Simulation summary

According to HSE06 hybrid DFT, YScPt4Al2 (P-6m2) has a calculated electronic band gap of 0.0 eV.
According to HSE06 hybrid DFT, Sn5GeSi3C3 (Cm) has a calculated electronic band gap of 0.0 eV.
At the GGA-PBEsol level, AlGaIn3N5 (R3m) (+3% (10-10) biaxial strain, out-of-plane dimension fixed) shows a calculated electronic band gap of 0.0 eV.
At the HSE06 hybrid DFT level, Ag2CsCl3 (Immm) shows a calculated electronic band gap of 3.1 eV.